Simulation summary

Formula  Space group  Theory  Electron effective mass [m_e]
Zn4Te3S  P-43m  GGA-PBEsol  0.10